Simulation summary

r2SCAN run on NbTaNa2O6 (space group R3), neutral Nb-site vacancy, 40-atom simulation cell, with respect to the elemental phases finished: energy of formation = 17.84 eV
SevenNet-l3i5+D3(BJ) (machine-learned potential) run on ZnCd2Se2Te (space group Cm), neutral Se-site vacancy (next to 2 Cd and 2 Zn), 36-atom simulation cell, with respect to the elemental phases finished: energy of formation = 2.73 eV
MACE-MPA-0+D3(BJ) (machine-learned potential) run on silica (space group I4_1/amd), neutral Si-site vacancy, silicon-rich, 30 atoms/cell finished: energy of formation = 13.60 eV
AM05 run on zirconium silicon telluride (space group P4/nmm), neutral interstitial B atom, 24-atom simulation cell, with respect to the elemental phases (remark: doubtful: it includes the strain energy of another functional's geometry) finished: energy of formation = 2.04 eV
r2SCAN run on AlB2-type yttrium diboride, neutral interstitial O atom, yttrium-rich, 24 atoms/cell finished: energy of formation = -2.33 eV
MACE-MPA-0 (machine-learned potential) run on γ-lithium aluminum oxide, neutral Al antisite on the Li site, 32-atom simulation cell, with respect to the elemental phases (remark: doubtful) finished: energy of formation = 3.12 eV
PBE run on ordered Sb2Se1.5Te1.5 (space group P-1), neutral Te-site vacancy (6-fold site), 30-atom simulation cell, with respect to the elemental phases (remark: doubtful: it includes the strain energy of another functional's geometry) finished: energy of formation = 1.59 eV
PBE run on ordered W0.5Mo0.5O3 (space group P4mm), neutral W-site vacancy, 32-atom simulation cell, with respect to the elemental phases (remark: doubtful) finished: energy of formation = 17.07 eV
SevenNet-0 (machine-learned potential) run on VZrN2 (space group P-3m1), neutral Zr-site vacancy, (0001) biaxial strain ε = -4.5% (indexed on the ordered crystal's axes), 36 atoms per cell, elemental reference states finished: energy of formation = -0.44 eV
SCAN run on HfSSe, neutral Hf-site vacancy (next to 4 S and 2 Se) in a sheet, 36-atom simulation cell, with respect to the elemental phases (remark: doubtful: it includes the strain energy of another functional's geometry) finished: energy of formation = 8.84 eV
SevenNet-l3i5 (machine-learned potential) run on titanium orthosilicate (space group F-43m), neutral O-site vacancy, 24-atom simulation cell, with respect to the elemental phases finished: energy of formation = 5.76 eV
PBE run on AlGaCu2O4 (space group P2/m), neutral interstitial O, 32-atom simulation cell, with respect to the elemental phases finished: energy of formation = 0.63 eV
MACE-MPA-0 (machine-learned potential) run on Sn3GeO8 (space group Immm), neutral Sn vacancy (site 1 of 2), 24-atom cell, from the pure elements finished: energy of formation = 11.34 eV
LDA run on PtBaP (space group P2_13), neutral Ba-site vacancy, 24-atom simulation cell, with respect to the elemental phases finished: energy of formation = 3.07 eV
LDA run on InGaAs2 (space group P1), neutral In-on-Ga antisite (site 1 of 3), 24-atom cell, from the pure elements (remark: doubtful: it includes the strain energy of another functional's geometry) finished: energy of formation = 0.19 eV
r2SCAN+rVV10 run on W3NbSe8 (space group P-6m2), neutral W-site vacancy (site 2 of 2), 36-atom simulation cell, with respect to the elemental phases finished: energy of formation = 5.13 eV
PBEsol run on AlZr2C MAX phase (space group P6_3/mmc), neutral C-site vacancy, 32-atom simulation cell, with respect to the elemental phases finished: energy of formation = 2.95 eV
PBEsol run on Fe2CuSr3O6 (space group P4/mmm), neutral interstitial O, 48-atom simulation cell, with respect to the elemental phases finished: energy of formation = -2.59 eV
r2SCAN+D3(BJ) run on niobium (space group I4/mmm), neutral monovacancy, 32-atom supercell at +1.5% equibiaxial strain parallel to (001), pure elements as reservoirs (remark: doubtful: it includes the strain energy of another functional's geometry) finished: energy of formation = 2.84 eV; vs measured: Nb (bcc, Im-3m): vacancy formation energy 2.6 eV (positron annihilation)
PBEsol run on Zr3PbO4F6 (space group Fm-3m), neutral Zr-site vacancy, 28-atom simulation cell, with respect to the elemental phases (remark: doubtful) finished: energy of formation = 16.95 eV
LDA run on 2H-molybdenum disulphide (space group P6_3/mmc), neutral Mo-site vacancy, sulfur-rich, 24 atoms/cell (remark: doubtful: it includes the strain energy of another functional's geometry) finished: energy of formation = 3.84 eV
PET-OMat-S (machine-learned potential) run on ordered Ga0.125Al0.875N (space group Pm), neutral N-site vacancy (site 3 of 8), 32-atom simulation cell, with respect to the elemental phases finished: energy of formation = 4.62 eV
PBEsol run on tetragonal silver indium sulfide, neutral In-site vacancy, 32-atom simulation cell, with respect to the elemental phases finished: energy of formation = 4.00 eV
PET-OMat-S (machine-learned potential) run on ordered Ge0.375Si0.625 (space group C2/c), neutral Ge antisite on the Si site (site 3 of 3), silicon-rich, 32 atoms/cell finished: energy of formation = -0.01 eV
PBEsol run on Al2In4As3Sb3 (space group P1), neutral Al-site vacancy (next to 3 As and 1 Sb), 24-atom simulation cell, with respect to the elemental phases (remark: doubtful) finished: energy of formation = 2.60 eV
PBE run on NbTaLiNaO6 (space group C2), neutral interstitial Cu atom, 30-atom simulation cell, with respect to the elemental phases finished: energy of formation = 2.70 eV
PBEsol run on HfTiGa4 (space group I-4m2), neutral Ti vacancy, 24-atom cell, from the pure elements finished: energy of formation = 1.91 eV
PET-OMat-S (machine-learned potential) run on CuBa2O2Se (space group P4/mmm), neutral Cu-site vacancy, 24-atom simulation cell, with respect to the elemental phases finished: energy of formation = 0.61 eV
PET-MAD-S 1.6 (machine-learned potential) run on ordered W0.5Mo0.5Al5 (space group P312), neutral Al-site vacancy (site 5 of 5), 36-atom simulation cell, with respect to the elemental phases finished: energy of formation = 1.78 eV
PBEsol run on platinum diselenide, neutral Pt-site vacancy in a sheet, platinum-rich, 36 atoms/cell finished: energy of formation = 3.34 eV
SCAN run on Hf3Si3P8 (space group C2), neutral Hf-on-Si antisite (6-fold site), 28-atom cell, from the pure elements (remark: doubtful: it includes the strain energy of another functional's geometry) finished: energy of formation = -2.58 eV
PBE+D3(BJ) run on GeSi2N4 (space group Pm), neutral N-site vacancy (site 2 of 8), 28-atom simulation cell, with respect to the elemental phases (remark: doubtful: it includes the strain energy of another functional's geometry) finished: energy of formation = 5.13 eV